When hexagonal BaLuN<sub>7</sub>Si<sub>4</sub> in P6<sub>3</sub>mc, No. 186 is calculated with DFT-r2SCAN, the electric field gradient V<sub>zz</sub> at Ba is -0.174 ×10²¹ V/m², the barium electric field gradient (EFG) asymmetry parameter is 0.00, the magnitude of the Ba quadrupole coupling constant is 0.995 MHz, the highest nuclear quadrupole resonance frequency of barium is 0.498 MHz, the electric field gradient V<sub>zz</sub> at Lu is -2.41 ×10²¹ V/m² and the lutetium electric field gradient (EFG) asymmetry parameter is 0.00.

When RbLi3S2 in C2/m is calculated with DFT-r2SCAN, the electric field gradient V<sub>zz</sub> at Rb is -3.39 ×10²¹ V/m², the rubidium electric field gradient (EFG) asymmetry parameter is 0.84, the magnitude of the Rb quadrupole coupling constant is 10.9 MHz and the highest nuclear quadrupole resonance frequency of rubidium is 6.08 MHz.

We ran DFT-r2SCAN on rhombohedral FeS<sub>6</sub>Ti<sub>3</sub> in R-3, No. 148 and found that its electric field gradient V<sub>zz</sub> at Fe is -5.50 ×10²¹ V/m², its iron electric field gradient (EFG) asymmetry parameter is 0.00, its electric field gradient V<sub>zz</sub> at S is 3.07 ×10²¹ V/m², its sulfur electric field gradient (EFG) asymmetry parameter is 0.17, its magnitude of the S quadrupole coupling constant is 5.15 MHz and its highest nuclear quadrupole resonance frequency of sulfur is 2.59 MHz.

We ran DFT-r2SCAN on BaPbGa4O8 in Imm2 and found that its electric field gradient V<sub>zz</sub> at Ba is -13.7 ×10²¹ V/m², its barium electric field gradient (EFG) asymmetry parameter is 0.24, its magnitude of the Ba quadrupole coupling constant is 77.9 MHz, its highest nuclear quadrupole resonance frequency of barium is 39.3 MHz, its electric field gradient V<sub>zz</sub> at Pb is 12.5 ×10²¹ V/m² and its lead electric field gradient (EFG) asymmetry parameter is 0.12.

When tetragonal CuS<sub>2</sub>Zn in P-4m2, No. 115 is calculated with DFT-r2SCAN, the electric field gradient V<sub>zz</sub> at Cu is 1.84 ×10²¹ V/m², the copper electric field gradient (EFG) asymmetry parameter is 0.00, the magnitude of the Cu quadrupole coupling constant is 9.77 MHz, the highest nuclear quadrupole resonance frequency of copper is 4.88 MHz, the electric field gradient V<sub>zz</sub> at Zn is -0.85 ×10²¹ V/m² and the zinc electric field gradient (EFG) asymmetry parameter is 0.00.

When LaClF2 in Cmcm is calculated with DFT-r2SCAN, the electric field gradient V<sub>zz</sub> at La is 14.2 ×10²¹ V/m², the lanthanum electric field gradient (EFG) asymmetry parameter is 0.09, the magnitude of the La quadrupole coupling constant is 70.6 MHz, the highest nuclear quadrupole resonance frequency of lanthanum is 15.1 MHz, the electric field gradient V<sub>zz</sub> at Cl is -5.35 ×10²¹ V/m² and the chlorine electric field gradient (EFG) asymmetry parameter is 0.88.

When Cs2NaInF6 in Fm-3m is calculated with DFT-r2SCAN, the electric field gradient V<sub>zz</sub> at Cs is 0.00 ×10²¹ V/m², the electric field gradient V<sub>zz</sub> at Na is 0.00 ×10²¹ V/m², the electric field gradient V<sub>zz</sub> at In is 0.00 ×10²¹ V/m², the electric field gradient V<sub>zz</sub> at F is 7.82 ×10²¹ V/m² and the fluorine electric field gradient (EFG) asymmetry parameter is 0.00.

When rhombohedral Cu<sub>6</sub>Pd<sub>12</sub>Pt in R-3, No. 148 is calculated with DFT-r2SCAN, the electric field gradient V<sub>zz</sub> at Cu is 0.63 ×10²¹ V/m², the copper electric field gradient (EFG) asymmetry parameter is 0.54, the magnitude of the Cu quadrupole coupling constant is 3.34 MHz and the highest nuclear quadrupole resonance frequency of copper is 1.75 MHz.

When tetragonal ordered Ta<sub>2</sub>W<sub>0.5</sub>Mo<sub>2.5</sub> in P4/mmm, No. 123 is calculated with DFT-r2SCAN, the electric field gradient V<sub>zz</sub> at W is -4.49 ×10²¹ V/m² and the tungsten electric field gradient (EFG) asymmetry parameter is 0.00.

When monoclinic AuLa<sub>4</sub>SSe<sub>2</sub> in P2/m, No. 10 is calculated with r2SCAN+rVV10, the electric field gradient V<sub>zz</sub> at S is 0.81 ×10²¹ V/m², the sulfur electric field gradient (EFG) asymmetry parameter is 0.84, the magnitude of the S quadrupole coupling constant is 1.37 MHz and the highest nuclear quadrupole resonance frequency of sulfur is 0.759 MHz.

When monoclinic O<sub>8</sub>P<sub>2</sub>PbRu in C2/m, No. 12 is calculated with DFT-r2SCAN, the electric field gradient V<sub>zz</sub> at Pb is -19.4 ×10²¹ V/m², the lead electric field gradient (EFG) asymmetry parameter is 0.36, the electric field gradient V<sub>zz</sub> at Ru is -19.3 ×10²¹ V/m², the ruthenium electric field gradient (EFG) asymmetry parameter is 0.56, the magnitude of the Ru quadrupole coupling constant is 214 MHz and the highest nuclear quadrupole resonance frequency of ruthenium is 60.9 MHz.

We ran DFT-r2SCAN on monoclinic Al<sub>2</sub>Au<sub>8</sub>Sn in C2/m, No. 12 and found that its electric field gradient V<sub>zz</sub> at Al is -0.84 ×10²¹ V/m², its aluminum electric field gradient (EFG) asymmetry parameter is 0.14, its magnitude of the Al quadrupole coupling constant is 2.97 MHz, its highest nuclear quadrupole resonance frequency of aluminum is 0.889 MHz, its electric field gradient V<sub>zz</sub> at Sn is -8.13 ×10²¹ V/m² and its tin electric field gradient (EFG) asymmetry parameter is 0.69.

We ran DFT-r2SCAN on rhombohedral Ca<sub>3</sub>KO<sub>6</sub>Rh in R-3c, No. 167 and found that its electric field gradient V<sub>zz</sub> at K is -7.05 ×10²¹ V/m², its potassium electric field gradient (EFG) asymmetry parameter is 0.00, its magnitude of the K quadrupole coupling constant is 10.3 MHz, its highest nuclear quadrupole resonance frequency of potassium is 5.14 MHz, its electric field gradient V<sub>zz</sub> at Ca is -4.18 ×10²¹ V/m² and its calcium electric field gradient (EFG) asymmetry parameter is 0.67.

When cubic InRh<sub>4</sub>Te<sub>8</sub> in F-43m, No. 216 is calculated with r2SCAN+rVV10, the electric field gradient V<sub>zz</sub> at In is 0.00 ×10²¹ V/m², the electric field gradient V<sub>zz</sub> at Rh is -2.62 ×10²¹ V/m² and the rhodium electric field gradient (EFG) asymmetry parameter is 0.00.

We ran r2SCAN+U on NaLiMoCl6 in P-31c and found that its electric field gradient V<sub>zz</sub> at Na is -0.175 ×10²¹ V/m², its sodium electric field gradient (EFG) asymmetry parameter is 0.00, its magnitude of the Na quadrupole coupling constant is 0.441 MHz, its highest nuclear quadrupole resonance frequency of sodium is 0.221 MHz, its electric field gradient V<sub>zz</sub> at Li is 0.00 ×10²¹ V/m² and its electric field gradient V<sub>zz</sub> at Mo is 15.6 ×10²¹ V/m².

When monoclinic Au<sub>5</sub>Ca<sub>12</sub>N<sub>2</sub> in C2/m, No. 12 is calculated with DFT-r2SCAN, the electric field gradient V<sub>zz</sub> at N is -0.51 ×10²¹ V/m², the nitrogen electric field gradient (EFG) asymmetry parameter is 0.41, the magnitude of the N quadrupole coupling constant is 0.250 MHz and the highest nuclear quadrupole resonance frequency of nitrogen is 0.214 MHz.